With HSE06, we obtain for Ca$_{4}$ZnAl$_{2}$Si$_{3}$Te$_{2}$ [P6$_{3}$/mmc] a magnetic moment per atom of 0.00 μ_B/atom.